Simulation summary

the aqueous cleavage of the Si-H bond of SiH(SiH3)2-H (a cluster model of silicon) by water (helped by HF) (3 further explicit waters, etchant at 1 mol/L, an alternative to the lowest path found, direct path with no adduct) was studied in r2SCAN-D4/SMD//B3LYP-D4 (remark: this method missed its lab check), where its activation free energy at 25 °C (largest rise from the reactants or any earlier minimum) equals 120.0 kJ/mol.
Within r2SCAN-D4/SMD//B3LYP-D4, hydrolytic Si–N scission mediated by aqueous H2SO4 in a Si(OH)3-NHSiH3 cluster representing silicon nitride (reactants plus 3 explicit H2O, preformed etchant complex conc. 1 M, associative mechanism) (remark: this method missed its lab check; ωB97M-V's Si-N barriers are far below those from measured etch rates) is found to have an activation free energy at 25 °C (largest rise from the reactants or any earlier minimum) of 24.4 kJ/mol and a log10 of the reaction rate per bond in 1/s from the Eyring equation at 25 °C with the preassociated etchant complex at 1 M of 8.5.
the aqueous cleavage of the Ge-O bond of GeH(GeH3)2-OH (a cluster model of germanium) by H2O2 (keeping its O-O bond) (3 further explicit waters, etchant at 1 mol/L, associative path) was studied in r2SCAN-D4/SMD//B3LYP-D4 (remark: this method missed its lab check), where its activation free energy at 25 °C (largest rise from the reactants or any earlier minimum) equals 79.3 kJ/mol and its base-10 logarithm of the per-bond Eyring rate in s⁻¹ at 25 °C and an etchant concentration of 1 mol L⁻¹ equals -1.1.
Within r2SCAN-D4/SMD//B3LYP-D4, the aqueous cleavage of the Ga-O bond of Ga(OH)2(H2O)-OSn(OH)3 (a cluster model of an oxide of In, Ga, Zn or Sn, such as IGZO or ITO) by water (neat H₂O, hydrolytic route, 3 added explicit H₂O) (remark: this method missed its lab check; the metal has fewer neighbors than in many solids, so may react far more easily than its film; the metal may hold too few waters; ωB97M-V's barriers on metals are below measured ones; forms with a further bridge, which can be much lower, were left out) is found to have an activation free energy at 25 °C (largest rise from the reactants or any earlier minimum) of 26.0 kJ/mol and a lg(k/s⁻¹) per bond from Eyring theory in pure H2O at 25 °C of 8.2.
the wet-etch step in which aqueous OH⁻ breaks the Ga-As bond of the GaAs cluster model Ga(OH)2(H2O)-AsH2 (3 further explicit waters, etchant at 1 mol/L, an alternative to the lowest path found, hydrolysis) was studied in DLPNO-CCSD(T)/CBS//B3LYP-D4 plus ωB97M-V/SMD solvation (remark: this method missed its lab check; the metal has fewer neighbors than in many solids, so may react far more easily than its film; the metal may hold too few waters; ωB97M-V's barriers on metals are below measured ones), where its activation free energy at 25 °C (largest rise from the reactants or any earlier minimum) equals 122.2 kJ/mol.
Within ωB97M-V/C-PCM//B3LYP-D4, the oxidation of the Si-Si linkage in Si(SiH3)2(OH)-SiH3 (a molecular model of silicon) in aqueous media with H2O2 as the oxidant (2 additional explicit water molecules, 1 M etchant, stepwise oxidation) (remark: this method missed its lab check) is found to have an activation free energy at 25 °C (largest rise from the reactants or any earlier minimum) of 113.4 kJ/mol and a base-10 logarithm of the per-bond Eyring rate in s⁻¹ at 25 °C and an etchant concentration of 1 mol L⁻¹ of -7.1.
the aqueous reaction of water with the ZrO2 model cluster Zr(OH)3-OZr(OH)3 that breaks the Zr–O bond (neat H₂O, hydrolytic route, 3 added explicit H₂O) was studied in PBE0-D3(BJ)/SMD//B3LYP-D4 (remark: this method missed its lab check; the metal has fewer neighbors than in many solids, so may react far more easily than its film; the metal may hold too few waters; ωB97M-V's barriers on metals are below measured ones; forms with a further bridge, which can be much lower, were left out), where its activation free energy at 25 °C (largest rise from the reactants or any earlier minimum) equals 43.8 kJ/mol and its lg(k/s⁻¹) per bond from Eyring theory in pure H2O at 25 °C equals 5.1.
Within ωB97M-V/SMD//B3LYP-D4, the aqueous oxidation of the Si-H bond of Si(OSiH3)3-H (a cluster model of silicon's native oxide) by H2O2 with F⁻ (3 extra explicit H2O, preassociated etchant at 1 mol/L, multistep oxidation) (remark: this method missed its lab check; probably too high, as this functional overestimates saddles with a long O-O bond) is found to have an activation free energy at 25 °C (largest rise from the reactants or any earlier minimum) of 114.0 kJ/mol and a log10 of the reaction rate per bond in 1/s from the Eyring equation at 25 °C with the preassociated etchant complex at 1 M of -7.2.
NH3-induced Si–F bond rupture in SiF3-F in aqueous media (plus 3 explicit H2O, etchant conc. 1 M, proceeding associatively) was studied in DLPNO-CCSD(T)/CBS//B3LYP-D4 plus ωB97M-V/SMD solvation (remark: this method missed its lab check), where its activation free energy at 25 °C (largest rise from the reactants or any earlier minimum) equals 82.8 kJ/mol and its base-10 logarithm of the per-bond Eyring rate in s⁻¹ at 25 °C and an etchant concentration of 1 mol L⁻¹ equals -1.7.
Within r2SCAN-D4/SMD//B3LYP-D4, Si–O bond cleavage by NH3 in the low-k organosilicate cluster model Si(OSiH3)2(CH3)-OSiH3 in aqueous solution (plus 3 explicit H2O, etchant conc. 1 M, proceeding associatively) (remark: this method missed its lab check) is found to have an activation free energy at 25 °C (largest rise from the reactants or any earlier minimum) of 129.1 kJ/mol and a base-10 logarithm of the per-bond Eyring rate in s⁻¹ at 25 °C and an etchant concentration of 1 mol L⁻¹ of -9.8.
Within ωB97M-V/C-PCM//B3LYP-D4, aqueous-phase rupture of the Mo–O linkage in MoO2(OH)-OMoO2OH, a cluster mimicking MoO3, by a pair of HF molecules (with 3 extra waters treated explicitly, 1 mol L⁻¹ preassembled etchant, metal first coordinates the incoming group) (remark: this method missed its lab check; the metal has fewer neighbors than in many solids, so may react far more easily than its film; the metal may hold too few waters; ωB97M-V's barriers on metals are below measured ones; forms with a further bridge, which can be much lower, were left out) is found to have an activation free energy at 25 °C (largest rise from the reactants or any earlier minimum) of 44.3 kJ/mol and a log10 of the reaction rate per bond in 1/s from the Eyring equation at 25 °C with the preassociated etchant complex at 1 M of 5.0.
the Si-N cleavage reaction in the SiN_x wet etch by aqueous H3PO4 (model cluster Si(NH2)3-N(SiH3)2) (plus 3 explicit H2O, etchant conc. 1 M, proceeding associatively) was studied in PBE0-D3(BJ)/SMD//B3LYP-D4 (remark: this method missed its lab check; probably overstates the barrier, as another protonated group would leave first; ωB97M-V's Si-N barriers are far below those from measured etch rates), where its activation free energy at 25 °C (largest rise from the reactants or any earlier minimum) equals 64.1 kJ/mol and its base-10 logarithm of the per-bond Eyring rate in s⁻¹ at 25 °C and an etchant concentration of 1 mol L⁻¹ equals 1.6.
the aqueous hydrolysis of the Si-N bond of Si(NH2)2F-NHSiH3 (Si3N4 cluster model) assisted by ethylenediamine (EDA) (explicit solvation by 3 further H2O, 1 mol dm⁻³ etchant, associative mechanism as an alternative to the lowest route found) was studied in r2SCAN-D4/SMD//B3LYP-D4 (remark: this method missed its lab check; ωB97M-V's Si-N barriers are far below those from measured etch rates), where its activation free energy at 25 °C (largest rise from the reactants or any earlier minimum) equals 57.9 kJ/mol.
Within LC-ωPBE-D3(BJ)/SMD//B3LYP-D4, neutral hydrolysis of the Sn–N bond of Sn(OH)3-NHSn(OH)3 (a model cluster for the oxidized tin nitride surface) in water (neat H₂O, hydrolytic route, 3 added explicit H₂O) (remark: this method missed its lab check; the metal has fewer neighbors than in many solids, so may react far more easily than its film; the metal may hold too few waters; ωB97M-V's barriers on metals are below measured ones; forms with a further bridge, which can be much lower, were left out) is found to have an activation free energy at 25 °C (largest rise from the reactants or any earlier minimum) of 53.1 kJ/mol and a lg(k/s⁻¹) per bond from Eyring theory in pure H2O at 25 °C of 3.5.
Within PBE0-D3(BJ)/SMD//B3LYP-D4, the aqueous cleavage of the Si-Si bond of Si(OH)3-SiH3 (a cluster model of silicon) by F⁻ (6 further explicit waters, etchant at 1 mol/L, associative path) (remark: this method missed its lab check) is found to have an activation free energy at 25 °C (largest rise from the reactants or any earlier minimum) of 49.1 kJ/mol and a base-10 logarithm of the per-bond Eyring rate in s⁻¹ at 25 °C and an etchant concentration of 1 mol L⁻¹ of 4.2.
Within ωB97M-V/SMD//B3LYP-D4, Si–O bond cleavage in SiH3–OSiH3 (HSQ cluster model) by HF2⁻ in aqueous solution (plus 3 explicit H2O, etchant conc. 1 M, proceeding associatively) (remark: this method missed its lab check) is found to have an activation free energy at 25 °C (largest rise from the reactants or any earlier minimum) of 60.6 kJ/mol, a base-10 logarithm of the per-bond Eyring rate in s⁻¹ at 25 °C and an etchant concentration of 1 mol L⁻¹ of 2.2 and a log_10 of the second-order transition-state theory rate constant per bond in M⁻¹ s⁻¹ (25 °C, dilute limit) of 2.2.
Within ωB97M-V/SMD//B3LYP-D4, the cleavage of the Si–Br bond in the Si(SiH3)3–Br cluster model of halogen-etched silicon by HF2⁻ in aqueous solution (plus 3 explicit H2O, etchant conc. 1 M, proceeding associatively) (remark: this method missed its lab check; rough, as its top isn't a saddle) is found to have an activation free energy at 25 °C (largest rise from the reactants or any earlier minimum) of 49.3 kJ/mol and a base-10 logarithm of the per-bond Eyring rate in s⁻¹ at 25 °C and an etchant concentration of 1 mol L⁻¹ of 4.2.
hydrolytic Si–N scission mediated by aqueous NH3 in a Si(NH2)3-NH2 cluster representing silicon nitride (plus 3 explicit H2O, etchant conc. 1 M, proceeding associatively) was studied in PBE0-D3(BJ)/SMD//B3LYP-D4 (remark: this method missed its lab check; ωB97M-V's Si-N barriers are far below those from measured etch rates), where its activation free energy at 25 °C (largest rise from the reactants or any earlier minimum) equals 57.8 kJ/mol and its base-10 logarithm of the per-bond Eyring rate in s⁻¹ at 25 °C and an etchant concentration of 1 mol L⁻¹ equals 2.7.
Within ωB97M-V/SMD//B3LYP-D4, Si-O cleavage by aqueous HF/HCl in a Si(OH)3-OSi(OH)3 cluster representing SiO2 (reactants plus 3 explicit H2O, preformed etchant complex conc. 1 M, associative mechanism) (remark: this method missed its lab check) is found to have an activation free energy at 25 °C (largest rise from the reactants or any earlier minimum) of 48.8 kJ/mol and a log10 of the reaction rate per bond in 1/s from the Eyring equation at 25 °C with the preassociated etchant complex at 1 M of 4.2.
Within r2SCAN-D4/SMD//B3LYP-D4, the wet-etch step in which aqueous H2PO4⁻ breaks the Si-O bond of the SiO2 cluster model Si(OSiH3)F2-OSiH3 (plus 3 explicit H2O, etchant conc. 1 M, proceeding associatively) (remark: this method missed its lab check) is found to have an activation free energy at 25 °C (largest rise from the reactants or any earlier minimum) of 38.8 kJ/mol and a base-10 logarithm of the per-bond Eyring rate in s⁻¹ at 25 °C and an etchant concentration of 1 mol L⁻¹ of 6.0.
Within r2SCAN-D4/SMD//B3LYP-D4, the SiH2(OH)-Si(SiH3)(GeH3)2/OH⁻ etch reaction (SiGe cluster model, Si-Si bond breaking, aqueous) (3 extra explicit H2O, [etchant] = 1 M, direct route, no adduct) (remark: this method missed its lab check) is found to have an activation free energy at 25 °C (largest rise from the reactants or any earlier minimum) of 67.6 kJ/mol and a base-10 logarithm of the per-bond Eyring rate in s⁻¹ at 25 °C and an etchant concentration of 1 mol L⁻¹ of 0.9.
Within ωB97M-V/C-PCM//B3LYP-D4, the aqueous cleavage of the Si-Si bond of SiH2(SiH3)-SiH3 (a cluster model of silicon) by HF (no further explicit waters, etchant at 1 mol/L, direct path with no adduct) (remark: this method missed its lab check) is found to have an activation free energy at 25 °C (largest rise from the reactants or any earlier minimum) of 191.1 kJ/mol and a base-10 logarithm of the per-bond Eyring rate in s⁻¹ at 25 °C and an etchant concentration of 1 mol L⁻¹ of -20.7.
the aqueous cleavage of the Si-O bond of SiF2-O in the ring SiF2O(SiH2O)4 (a cluster model of SiO2) by F⁻ (3 further explicit waters, etchant at 1 mol/L, an alternative to the lowest path found, associative path) was studied in LC-ωPBE-D3(BJ)/SMD//B3LYP-D4 (remark: this method missed its lab check), where its activation free energy at 25 °C (largest rise from the reactants or any earlier minimum) equals 44.6 kJ/mol.
the aqueous cleavage of the Si-N bond of Si(NH2)3-NHSiH3 (a cluster model of silicon nitride) by HF (3 further explicit waters, etchant at 1 mol/L, associative path) was studied in ωB97M-V/SMD//B3LYP-D4 (remark: this method missed its lab check; probably overstates the barrier, as another protonated group would leave first; ωB97M-V's Si-N barriers are far below those from measured etch rates), where its activation free energy at 25 °C (largest rise from the reactants or any earlier minimum) equals 61.5 kJ/mol and its base-10 logarithm of the per-bond Eyring rate in s⁻¹ at 25 °C and an etchant concentration of 1 mol L⁻¹ equals 2.0.
Si-N bond breaking by H3PO4 (aqueous, SiO_xN_y cluster model Si(OSiH3)3-NHSiH3) (plus 3 explicit H2O, etchant conc. 1 M, proceeding associatively) was studied in ωB97M-V/C-PCM//B3LYP-D4 (remark: this method missed its lab check; ωB97M-V's Si-N barriers are far below those from measured etch rates), where its activation free energy at 25 °C (largest rise from the reactants or any earlier minimum) equals 60.5 kJ/mol and its base-10 logarithm of the per-bond Eyring rate in s⁻¹ at 25 °C and an etchant concentration of 1 mol L⁻¹ equals 2.2.
Si–Cl bond cleavage in SiCl3-Cl via acid hydrolysis with H3O⁺ in water (plus 3 explicit H2O, etchant conc. 1 M, proceeding associatively) was studied in ωB97M-V/SMD//B3LYP-D4 (remark: this method missed its lab check; probably too high, as the hydronium must stay beside the bond), where its activation free energy at 25 °C (largest rise from the reactants or any earlier minimum) equals 80.2 kJ/mol, its base-10 logarithm of the per-bond Eyring rate in s⁻¹ at 25 °C and an etchant concentration of 1 mol L⁻¹ equals -1.3 and its log_10 of the second-order transition-state theory rate constant per bond in M⁻¹ s⁻¹ (25 °C, dilute limit) equals -1.3.
Within ωB97M-V/SMD//B3LYP-D4, the aqueous cleavage of the B-O bond of BF2-OSi(OH)3 (a cluster model of borosilicate glass) by HF with H3O⁺ (3 further explicit waters, etchant at 1 mol/L, its parts already together, associative path) (remark: this method missed its lab check; rough, as its top isn't a saddle) is found to have an activation free energy at 25 °C (largest rise from the reactants or any earlier minimum) of 63.4 kJ/mol and a log10 of the reaction rate per bond in 1/s from the Eyring equation at 25 °C with the preassociated etchant complex at 1 M of 1.7.
the aqueous cleavage of the Si-N bond of Si(NH2)F2-NH2 (a cluster model of silicon nitride) by acid hydrolysis with H3O⁺ (3 further explicit waters, etchant at 1 mol/L, an alternative to the lowest path found, associative path) was studied in DLPNO-CCSD(T)/CBS//B3LYP-D4 plus ωB97M-V/SMD solvation (remark: this method missed its lab check; rough, as a constrained structure stands in for a saddle; ωB97M-V's Si-N barriers are far below those from measured etch rates), where its activation free energy at 25 °C (largest rise from the reactants or any earlier minimum) equals 67.6 kJ/mol.
Within LC-ωPBE-D3(BJ)/SMD//B3LYP-D4, Si–O bond cleavage in Si(OH)F2-OSiH3 (a cluster model of SiO2) by aqueous NH2OH attacking through its O atom (plus 3 explicit H2O, etchant conc. 1 M, proceeding associatively) (remark: this method missed its lab check) is found to have a ΔG‡ at 25 °C (maximum rise in G from the reactants or any prior on- or off-path minimum) of 60.8 kJ/mol and a base-10 logarithm of the per-bond Eyring rate in s⁻¹ at 25 °C and an etchant concentration of 1 mol L⁻¹ of 2.1.
Within LC-ωPBE-D3(BJ)/SMD//B3LYP-D4, the aqueous cleavage of the Ge-H bond of GeH(SiH3)F-H (a cluster model of SiGe) by OH⁻ (3 further explicit waters, etchant at 1 mol/L, associative path) (remark: this method missed its lab check; ωB97M-V's barriers for Ge and SiGe are far above those from measured etch rates) is found to have an activation free energy at 25 °C (largest rise from the reactants or any earlier minimum) of 101.7 kJ/mol and a base-10 logarithm of the per-bond Eyring rate in s⁻¹ at 25 °C and an etchant concentration of 1 mol L⁻¹ of -5.0.
the aqueous cleavage of the Si-O bond of Si(OSiH3)3-OH (a cluster model of SiO2) by H3PO4 (3 further explicit waters, etchant at 1 mol/L, an alternative to the lowest path found, associative path) was studied in r2SCAN-D4/SMD//B3LYP-D4 (remark: this method missed its lab check), where its activation free energy at 25 °C (largest rise from the reactants or any earlier minimum) equals 64.7 kJ/mol.
Si-O bond breaking (Al silicate cluster: Si(OH)3-OAl(OH)2(H2O), attacking species: H2O, solvent: water) (in neat water with 3 additional explicit waters, associative route) was studied in ωB97M-V/SMD//B3LYP-D4 (remark: this method missed its lab check; the metal has fewer neighbors than in many solids, so may react far more easily than its film; the metal may hold too few waters; forms with a further bridge, which can be much lower, were left out), where its activation free energy at 25 °C (largest rise from the reactants or any earlier minimum) equals 83.3 kJ/mol and its lg(k/s⁻¹) per bond from Eyring theory in pure H2O at 25 °C equals -1.8.